Crystal & Symmetry & Theory & Remark & Bulk modulus K [GPa] \\
\hline
Hg2SSe & P3m1 & PBE+D3(BJ) & - & 51 \\
orthorhombic In$_7$NP$_6$ & Imm2, #44 & GFN1-xTB (tight binding) & - & 66 \\
NiAs-type BiPt & - & PET-OMat-S (machine-learned potential) & - & 107 \\
monoclinic AlInSc$_2$N$_4$ & C2/m, #12 & PET-OMat-S (machine-learned potential) & - & 193 \\
tetragonal BiMgK & P4/nmm, #129 & LDA & - & 26 \\
monoclinic Mn$_3$AlAuO$_8$ & Cm, #8 & SevenNet-0 (machine-learned potential) & doubtful: it relaxed to a cell whose proportions differ from the given one's by over 8% & 90 \\
orthorhombic In$_3$P$_2$As & Imm2, #44 & GGA-PBEsol & - & 63 \\
half-Heusler RuNbSb & - & r²SCAN+SOC & - & 181 \\